Simulation summary

SG4 gives Hf3As4 (space group I-43d, #220) a formation energy of -0.9 eV per atom.
vdW-DF2 gives Mg2Cd5Te7 (space group Imm2, #44) a formation energy of -0.6 eV per atom.
HSE06 predicts that Ni2Zn2Ge (space group P-3m1, #164) (remark: doubtful: it includes the strain energy of another functional's geometry) has a formation energy of -0.2 eV per atom.
HSE06 gives CsSbCl6 (space group R-3, #148) a formation energy of -1.2 eV per atom.